First-principles data

Zr2V3Al [R-3m] by r²SCAN => log moment slope with log volume 3.49, hydrostatic bulk modulus 102 GPa
VCr2 [I4/mmm] by r²SCAN => log moment slope with log volume 3.18, hydrostatic bulk modulus 114 GPa
Ru2CrGa [P4/mmm] by r²SCAN => log moment slope with log volume 2.13, hydrostatic bulk modulus 236 GPa
SrMnSbO6 [P312] by r2SCAN+U => log moment slope with log volume 0.60, hydrostatic bulk modulus 94.2 GPa
Y3Mg2C [Cmmm] by r²SCAN => log moment slope with log volume 1.50, hydrostatic bulk modulus 47.5 GPa
Fe4Pd5Au [P4/mmm] by r²SCAN => log moment slope with log volume 0.27, hydrostatic bulk modulus 174 GPa
Nb5W4Mn [P4/mmm] by r²SCAN => log moment slope with log volume 4.26, hydrostatic bulk modulus 198 GPa
Sm2Co15Ga2 [R-3m] by r²SCAN (remark: 4f moments left out) => log moment slope with log volume 0.68, hydrostatic bulk modulus 157 GPa
Bi6RuO12 [P-1] by r²SCAN => log moment slope with log volume -0.09, hydrostatic bulk modulus 79.3 GPa
YFe2 [I4_1/amd] by r²SCAN => log moment slope with log volume 0.84, hydrostatic bulk modulus 95.6 GPa
TmMn12 [I-4m2] by r²SCAN (remark: 4f moments left out) => log moment slope with log volume 0.74, hydrostatic bulk modulus 67.4 GPa
Ni5Ir4 [I4/mmm] by r²SCAN => log moment slope with log volume 3.77, hydrostatic bulk modulus 260 GPa
alpha-Ce3Al by r²SCAN => log moment slope with log volume 2.21, hydrostatic bulk modulus 39.2 GPa
CeZn [Pm-3m] by r²SCAN => log moment slope with log volume 0.74, hydrostatic bulk modulus 44.5 GPa
Ti5Se4 [I4/m] by r²SCAN => log moment slope with log volume 12.9, hydrostatic bulk modulus 54.0 GPa
NiIn2Te4 [P1] by r2SCAN+rVV10 => log moment slope with log volume 0.63, hydrostatic bulk modulus 31.0 GPa